PBEsol ΔSCF on r²SCAN+rVV10 geometries run on bare, unpassivated (-111) surface of the monoclinic polymorph of HfO2, surface Hf atom (bonded to 6 O, and to F of the adsorbate; 0.8 Å below the adsorbate-free surface's top heavy atom) beside reacted ClF3 (split into ClF (on O) and 2 × F (on Hf)), surface coverage 0.76 nm⁻² (remark: its lab check passed, but had no case like this; other products may be lower; less sure for a transition metal in a compound) finished: Hf 4f7/2 core-level shift with respect to the substrate line = -0.05 eV